First-principles data

thorium ruthenium silicide (ThRuSi3) (No. 107), (100) face, 8.4 Å film
functional: PBEsol
surface energy per unit area: 1.66 J m-2

lead tin telluride (Pb4SnTe5) (No. 139), (110) face, 9.6 Å film
functional: GAM
E_vac − E_VBM: 4.23 eV